Computed values

Q: What does r2SCAN give for CsLuO2 (R-3m)?
A: The formation energy is -2.86 eV/atom.

Q: What does r2SCAN give for MnFeBeSi (I-4m2)?
A: The formation energy is -0.18 eV/atom.